Simulation summary

* bare W(110) as against amorphous SiO$_{2}$ with 4.1 × 10¹⁴ OH/cm², initial uptake of (cyclopentadienyl)trimethoxohafnium after the inhibitor acetic acid (100 Pa; a layer with a one-molecule gap in each cell wherever it stays), 10 Pa precursor partial pressure: transition-state theory on r2SCAN+rVV10 (no better than guessing on published processes) (remark: this method missed its lab check on sticking probabilities; first steps on ideal surfaces, not a film's selectivity; one patch of a glass that a learned potential made; the slab has a lower form; this approach missed its lab check on selectivity; uptake on SiO2 may be too low; uptake on W(110) may be too low) log10 of the W(110)/SiO$_{2}$ uptake rate ratio at 150 °C -22.5, log10 of the W(110)/SiO$_{2}$ uptake rate ratio at 250 °C -18.7